Computed values

At the DFT-PBEsol level, calcium lanthanum platinum silicide (Ca3LaPt2Si2) (space group Pm, monoclinic) shows an average nearest-neighbor distance around Ca (CN = 7) of 3.128 angstrom and an average nearest-neighbor distance around La (CN = 7) of 3.106 angstrom.
According to DFT-r2SCAN, strontium calcium zinc oxide (SrCaZn2O4) (space group Pmn21, orthorhombic) has an average nearest-neighbor distance around Ca (CN = 7) of 2.481 angstrom.